PET-OMat-S (machine-learned potential) gives orthorhombic Zr4Nb4BiSb3 [Amm2] an atomic volume of 21.7 Å³/atom.

GGA-PBEsol gives a neutral interstitial H atom in hexagonal Mg14CrGa [P-6m2] (32-atom cell) an average DOS within approximately ±0.4 eV of the Fermi level of 0.398 states/eV per atom, a DOS spin polarization near E_F of -10.20 %, a total spin moment m_s of the cell of 7.478 μB and a highest spin magnetic moment among all atomic sites of 3.887 μB.